Computed values

| Formula | Space group | Case | Theory | Remark | Result |
|---|---|---|---|---|---|
| UHg<sub>2</sub> (11-20) surface | P6/mmm, hexagonal | 10.1 Å thick film | PBEsol | - | calculated energy gap 0.00 eV |
| Pd<sub>5</sub>Se<sub>8</sub> | I-4m2, tetragonal | neutral native Se interstitial, 26 atoms per supercell | HSEsol | - | density of electronic states g(E) within roughly 0.4 eV on either side of the Fermi level 0.301 states/eV per atom |
| Co<sub>2</sub>WSi<sub>3</sub> | P-4m2, tetragonal | neutral Co antisite on the Si site (site 2 of 3), 24-atom simulation cell, with respect to the elemental phases | r2SCAN | - | defect formation enthalpy ΔH<sub>f</sub> 2.70 eV |
| Zr3Co4Ge4 | C2/m | Zn substituting for Co, 1 in 12 | PBEsol | doubtful: it relaxed to a cell whose proportions differ from the given one's by over 8% | density of electronic states g(E) within roughly 0.4 eV on either side of the Fermi level 0.666 states/eV per atom |
| VMoNi<sub>12</sub>Ga<sub>2</sub> | I4/mmm, tetragonal | - | r2SCAN | - | density of electronic states g(E) within roughly 0.4 eV on either side of the Fermi level 0.733 states/eV per atom |
| K<sub>4</sub>Ca<sub>4</sub>AsP<sub>3</sub> | I4mm, tetragonal | - | r2SCAN | - | average electron effective mass 0.31 m_0 |
| CsCl-type PdAl | - | Mg substituting for Pd, on 1 of 16 sublattice sites | PBEsol | - | substitution energy 1.91 eV |
| LaRh<sub>6</sub>Ge<sub>4</sub> | P-6m2, hexagonal | Si substituting for Ge (9-fold site), 12.5% Si substitution | GAM | - | density of electronic states g(E) within roughly 0.4 eV on either side of the Fermi level 0.422 states/eV per atom |
| Sr2MgZn | P4/mmm | - | MACE-MPA-0 (machine-learned potential) | - | C44 22.22 GPa; Poisson's ratio (Hill) 0.221 |
| AgNCO | R-3 | neutral C-on-N antisite, 24-atom cell, from the pure elements | vdW-DF-cx | - | defect formation enthalpy ΔH<sub>f</sub> 1.24 eV |
| Co<sub>3</sub>Zn (11-20) surface | P-6m2, hexagonal | 7.5 Å thick film | LDA | doubtful | DOS spin polarization near E<sub>F</sub> -63.47 % |
| IrCo<sub>3</sub>Ni<sub>2</sub> (11-20) surface | P3m1, trigonal | 3.8 Å thick film | PBEsol | - | vacuum work function 4.74 eV |
| Ti<sub>3</sub>VMoC<sub>5</sub> | Cm, monoclinic | - | LDA | - | density of electronic states g(E) within roughly 0.4 eV on either side of the Fermi level 0.370 states/eV per atom |
| MgO<sub>8</sub>Cl<sub>2</sub> | P2<sub>1</sub>/c, monoclinic | N substituting for O (site 4 of 4), on 1 of 32 sublattice sites | r²SCAN+rVV10 | - | net spin magnetic moment per cell 1 μ_B; largest local magnetic moment (spin contribution) 0.519 μ_B |
| SrMg<sub>4</sub> (110) surface | I4/m, tetragonal | 5.1 Å thick film | rev-vdW-DF2 | doubtful: it includes the strain energy of another functional's geometry | γ<sub>surf</sub> 0.61 J m-2 |
| Mg<sub>2</sub>RhSi | P6<sub>3</sub>/mmc, hexagonal | neutral Rh vacancy, 32 atoms per supercell | r²SCAN-L | - | density of electronic states g(E) within roughly 0.4 eV on either side of the Fermi level 0.229 states/eV per atom |